DFT results

| Compound | Theory | W_sep [J m-2] | Minimum distance across the interface d_min [Å] | Interface dipole [eV] |
|---|---|---|---|---|
| I-42m Cu2WS4(001)/C2221 BaNb2O6(021) junction | r2SCAN+rVV10 | 0.24 | 2.93 | 0.16 |